Simulation summary

When cubic Co₂Mo₃AsN (space group Fd-3m, no. 227) is calculated with r²SCAN, the density is 9.73 g/cm³, the energy above competing phases is 11 meV/atom, the cohesive energy is 5.10 eV/atom and the states at Fermi level is 0.46 per eV per atom.